First-principles data

Q: What does GGA-PBE give for F_i× in monoclinic LuScSi2O7 in No. 5 (33 atoms/cell)?
A: The calculated largest gap near E_F is 4.647 eV and the calculated energy separation between the highest filled and lowest empty states is 0.000 eV.

Q: What does GGA-PBEsol give for cubic Sc-Ag-Al compound ScAg2Al in No. 225?
A: The D(E) averaged from about 0.2 eV below to about 0.2 eV above E_F is 0.385 states/eV per atom and the Fermi-surface average of v_F is 5.990 10⁵ m/s.

Task: estimate the WC result for V_La× in AuCu3-type LaPd3 (32 atoms/cell) (remark: doubtful).
Answer: D(E) averaged from about 0.4 eV below to about 0.4 eV above E_F 0.446 states/eV per atom

Q: What does MACE-MPA-0 (machine-learned potential) give for AuCuSn2 in P-3m1?
A: The V/N is 21.5 Å3/atom.

Q: What does RPBE give for the (110) face of cubic Li-Pd-Sn compound LiPd2Sn in No. 225 (4.5 Å thick film) (remark: doubtful)?
A: The D(E) averaged from about 0.2 eV below to about 0.2 eV above E_F is 0.430 states/eV per atom.

Task: estimate the GGA-PBEsol result for a slab cut parallel to the (001) plane of V-W compound VW2 (thickness ≈ 13 Å, indexed as {110} in the underlying cubic cell, Re substituted for the outermost W).
Answer: D(E) averaged from about 0.2 eV below to about 0.2 eV above E_F 0.601 states/eV per atom

Q: What does HSE give for the (10-10) face of 2H-carborundum (16.0 Å layer with hydrogen surface passivation)?
A: The calculated energy gap is 3.45 eV.
Measurements on bulk SiC (2H, P63mc) find a band gap of 3.2 eV.

Q: What does WC give for the (110) surface of CsTlClI in P4mm (10.3 Å film) (remark: doubtful: it includes the strain energy of another functional's geometry)?
A: The surface energy σ is 0.10 J/m^2.

Task: estimate the PET-OMat-S (machine-learned potential) result for Sn substituting for Ge in Mn2IrGe in F-43m (1 in 8).
Answer: energy of substitution 0.80 eV

Task: estimate the r²SCAN result for a 2D sheet of monoclinic ZrSnS2Se2 in No. 6 (2-layer stack).
Answer: electron work function 6.15 eV

Q: What does GGA-PBEsol give for tetragonal CsPbBr3 (cesium lead tribromide) in No. 140?
A: The calculated direct gap E_g,dir is 1.642 eV.

Q: What does GGA-PBEsol give for a slab cut parallel to the (10-10) plane of TaN (tantalum mononitride) (around 8 angstroms thick, outermost tantalum swapped out for vanadium)?
A: The electron work function is 3.29 eV.